| formula | space group | case | method | remark | result |
|---|---|---|---|---|---|
| ordered Zr₀.₅Ti₀.₅Si | Pmn2₁ | (010) face, 6.7 Å film | DFT-PBEsol | - | mean distance to the nearest neighbour 2.480 Å; distance between the film's outermost nuclei 5.148 Å; shortest distance between two atoms 2.398 Å |
| hcp Y | - | (11-20) face, 3.6 Å film | DFT-PBEsol | - | mean distance to the nearest neighbour 3.372 Å; distance between the film's outermost nuclei 1.850 Å; shortest distance between two atoms 3.372 Å |
| ThSiO₄ | - | (110)-oriented slab, about 13 Å thick, with Se for the outermost O | DFT-PBEsol | - | mean distance to the nearest neighbour 1.850 Å; height between the outermost atoms 13.50 Å; distance from a replaced site to the nearest atom of the rest of the film 2.234 Å |
| calcium aluminum germanide (CaAl₂Ge₂) | P-3m1 | (10-11) face, 13.0 Å film | DFT-PBE | - | mean distance to the nearest neighbour 2.626 Å; distance between the film's outermost nuclei 12.68 Å; shortest distance between two atoms 2.464 Å |
| TiGeSi | C2/c | (001) face, 10.9 Å film | DFT-PBE | - | mean distance to the nearest neighbour 2.567 Å; distance between the film's outermost nuclei 9.151 Å; shortest distance between two atoms 2.478 Å |
| intermetallic CoPd | - | (11-20)-oriented slab, about 8 Å thick, with Pt for the outermost Pd | DFT-PBEsol | - | mean distance to the nearest neighbour 2.439 Å; height between the outermost atoms 6.720 Å; distance from a replaced site to the nearest atom of the rest of the film 2.484 Å |
| ordered Sb₂Se₁.₅Te₁.₅ | C2/m | (010) face, 6.2 Å film | DFT-PBEsol | doubtful: the cell's symmetry or starting geometry may have kept it from a lower structure | mean distance to the nearest neighbour 2.692 Å; distance between the film's outermost nuclei 4.322 Å; shortest distance between two atoms 2.494 Å |
| hcp Ru | - | (11-20) face, 6.8 Å film | DFT-PBE | - | mean distance to the nearest neighbour 2.586 Å; distance between the film's outermost nuclei 5.214 Å; shortest distance between two atoms 2.578 Å |
| lithium aluminum sulfide (LiAlS₂) | R3m | (11-20) face, 9.5 Å film | DFT-PBE | - | mean distance to the nearest neighbour 2.235 Å; distance between the film's outermost nuclei 8.514 Å; shortest distance between two atoms 2.114 Å |
| hcp Lu | - | (0001) face, 13.4 Å film | DFT-PBEsol | - | mean distance to the nearest neighbour 3.315 Å; distance between the film's outermost nuclei 10.67 Å; shortest distance between two atoms 3.306 Å |
| Au | Fm-3m | (111) surface, 14.1 Å film | DFT-PBEsol | - | mean distance to the nearest neighbour 2.893 Å; distance between the film's outermost nuclei 11.84 Å; shortest distance between two atoms 2.886 Å |
| cerussite (PbCO₃) | - | (001) face, 17.1 Å film | DFT-PBE | - | mean distance to the nearest neighbour 1.553 Å; distance between the film's outermost nuclei 15.87 Å; shortest distance between two atoms 1.270 Å |
| ordered In₀.₅Al₀.₅As₀.₅Sb₀.₅ | R3m | (11-20) face, 4.4 Å film | DFT-PBE | - | mean distance to the nearest neighbour 2.543 Å; distance between the film's outermost nuclei 2.844 Å; shortest distance between two atoms 2.451 Å |
| Pt₆STe₅ | Cm | (010) face, 5.8 Å film | DFT-PBEsol | - | mean distance to the nearest neighbour 2.512 Å; distance between the film's outermost nuclei 5.060 Å; shortest distance between two atoms 2.336 Å |
| Al₃PAsSb | Imm2 | (010) face, 8.2 Å film | DFT-PBE | - | mean distance to the nearest neighbour 2.454 Å; distance between the film's outermost nuclei 6.855 Å; shortest distance between two atoms 2.354 Å |
| indium telluride (InTe) | R3m | two-dimensional structure, 3 layers | PBE+D3(BJ) | - | mean distance to the nearest neighbour 2.825 Å; height between the outermost atoms 22.95 Å; mean spacing of the layers 8.684 Å |
| iridium germanide (IrGe) | Pnma | (010) face, 5.3 Å film | DFT (r2SCAN) | - | mean distance to the nearest neighbour 2.427 Å; distance between the film's outermost nuclei 3.523 Å; shortest distance between two atoms 2.411 Å |
| MoVS4 | Pmma | sheet, 3 layers | PBE+D3(BJ) | - | mean distance to the nearest neighbour 2.352 Å; height between the outermost atoms 14.86 Å; mean spacing of the layers 5.891 Å |
| zinc-blende GaSb | F-43m | (110) surface, 11.0 Å film | DFT-PBE | - | mean distance to the nearest neighbour 2.676 Å; distance between the film's outermost nuclei 9.291 Å; shortest distance between two atoms 2.657 Å |
| Ga₂AlPAs₂ | P3m1 | (11-20) face, 4.0 Å film | DFT-PBE | - | mean distance to the nearest neighbour 2.370 Å; distance between the film's outermost nuclei 2.584 Å; shortest distance between two atoms 2.307 Å |
| hafnium titanium niobium nitride (HfTiNbN₃) | I4mm | (110) face, 4.4 Å film | DFT-PBEsol | - | mean distance to the nearest neighbour 2.108 Å; distance between the film's outermost nuclei 2.440 Å; shortest distance between two atoms 2.091 Å |
| umangite (Cu₃Se₂) | - | (100) face, 6.2 Å film | DFT-PBEsol | - | mean distance to the nearest neighbour 2.322 Å; distance between the film's outermost nuclei 5.955 Å; shortest distance between two atoms 2.301 Å |
| hexagonal graphite (C) | - | two-dimensional structure, 1 layer | r2SCAN+rVV10 | - | mean distance to the nearest neighbour 1.418 Å; height between the outermost atoms 0.000 Å; lattice constant a 2.456 Å |
| intermetallic NiAl | P2₁3 | (001) face, 6.9 Å film | DFT-PBE | - | mean distance to the nearest neighbour 2.401 Å; distance between the film's outermost nuclei 5.362 Å; shortest distance between two atoms 2.371 Å |
| GeHfO₄ | Cmmm | (100) face, 6.6 Å film | DFT-PBE | - | mean distance to the nearest neighbour 1.890 Å; distance between the film's outermost nuclei 6.272 Å; shortest distance between two atoms 1.766 Å |
| orthorhombic NiGe | Pnma | (001) surface, 11.5 Å film | DFT-PBEsol | - | mean distance to the nearest neighbour 2.330 Å; distance between the film's outermost nuclei 10.26 Å; shortest distance between two atoms 2.316 Å |
| gallium niobium carbide (GaNbC₂) | P6₃mc | (10-10) face, 5.9 Å film | DFT-PBE | - | mean distance to the nearest neighbour 1.978 Å; distance between the film's outermost nuclei 5.328 Å; shortest distance between two atoms 1.928 Å |
| Sr2GaTaO6 | I4/m | (100) surface, 8.3 Å film | DFT (r2SCAN) | - | mean distance to the nearest neighbour 2.020 Å; distance between the film's outermost nuclei 7.670 Å; shortest distance between two atoms 1.810 Å |
| ScSbSe₂Te | R3m | two-dimensional structure, 3 layers | PBE+D3(BJ) | - | mean distance to the nearest neighbour 2.795 Å; height between the outermost atoms 25.95 Å; mean spacing of the layers 9.612 Å |
| HfZr₂CN₂ | Imm2 | (010) face, 4.6 Å film | DFT-PBEsol | - | mean distance to the nearest neighbour 2.200 Å; distance between the film's outermost nuclei 2.367 Å; shortest distance between two atoms 2.157 Å |
| calcium cobalt germanide (CaCo₂Ge₂) | I4/mmm | (101) face, 3.7 Å film | DFT-PBE | - | mean distance to the nearest neighbour 2.419 Å; distance between the film's outermost nuclei 3.442 Å; shortest distance between two atoms 2.288 Å |
| ordered GaSe₀.₅S₀.₅ | P-3m1 | two-dimensional structure, 2 layers | PBE+D3(BJ) | - | mean distance to the nearest neighbour 2.419 Å; height between the outermost atoms 12.56 Å; mean spacing of the layers 7.729 Å |